Crystal, Symmetry, Method, Remark, Enthalpy of mixing ΔH_mix from the P4/nmm end members BaCaSb and BaScSb [meV per atom]
Ba2CaSb2Sc, #115, LDA, doubtful: it includes the strain energy of another functional's geometry, 52.22